First-principles data

HSE06 hybrid DFT predicts that BiSZn2 (R-3m) has a lowest Γ-point phonon frequency excluding acoustic modes (imaginary reported as negative) of 52.76 cm-1. r2SCAN meta-GGA gives CdCsMg2O4Rb (Cm) a lowest Γ-point phonon frequency excluding acoustic modes (imaginary reported as negative) of 32.48 cm-1, an average high-frequency dielectric constant of 3.416 and a mean long-wavelength refractive index of 1.848. MACE-MPA-0 (machine-learned potential) predicts that Cu3NaO2 (P-3m1) has a lowest Γ-point phonon frequency excluding acoustic modes (imaginary reported as negative) of -81.30 cm-1. DFT (PBEsol) predicts that Bi2CuLiSr2 (P-6m2) has a lowest Γ-point phonon frequency excluding acoustic modes (imaginary reported as negative) of 54.04 cm-1. In experiments on unstrained HfO2 (phase not stated), the thermal conductivity is 1.73 W/(m K) (ceramic, density 9.0 g/cm3), the thermal conductivity is 1.7 W/(m K) (typical insulator ceramic) and the thermal conductivity is 1.14 W/(m K) (298 to 698 K). r2SCAN meta-GGA gives anatase HfO2 (uniaxial strain ε = +2% along [001]) a lowest Γ-point phonon frequency excluding acoustic modes (imaginary reported as negative) of 120.3 cm-1, a mean phonon thermal conductivity κph at a temperature of 300 K of 17.46 W/m·K, a κL perpendicular to c at 300 K of 21.16 W/m·K, a c-axis component of the lattice thermal conductivity tensor at 300 K of 10.06 W/m·K and a mean κ_lat of the monoisotopic crystal at T = 300 K of 17.54 W/m·K. HISS gives CdY2Ag (P4/mmm) a lowest Γ-point phonon frequency excluding acoustic modes (imaginary reported as negative) of 71.65 cm-1. DFT (PBEsol) predicts that MgNbTi2 (P4/mmm) has a lowest Γ-point phonon frequency excluding acoustic modes (imaginary reported as negative) of 156.8 cm-1. PET-OMat-S (machine-learned potential) gives Cu2GeSTe2 (Imm2) (uniaxial strain ∥ [001]: +3%, transverse dimensions constant) a lowest Γ-point phonon frequency excluding acoustic modes (imaginary reported as negative) of 54.04 cm-1.